Simulation summary

## triclinic C2H9N5O7 in P-1, #2
r2SCAN+rVV10 shifted to the HSE06 gap results
onset of direct absorption at 1 per μm: 3.02 eV
theoretical onset above band gap: 0.07 eV
onset of direct absorption at 10 per μm: 3.13 eV
direct absorption at 589 nm: 0.00 per μm
efficiency of an ideal solar cell 0.5 μm thick by direct absorption: 3.9 %

## orthorhombic ordered K0.5Li0.5AgI2 in I222, #23
r2SCAN+rVV10 results
electrons per atom (filled shells, K 3p): 6.0
band centre from the valence band top (filled shells, K 3p): -13.85 eV
electrons per atom (filled shells, Ag 4d): 9.9
band centre from the valence band top (filled shells, Ag 4d): -3.59 eV
electrons per atom (filled shells, I 5p): 5.6
band centre from the valence band top (filled shells, I 5p): -2.39 eV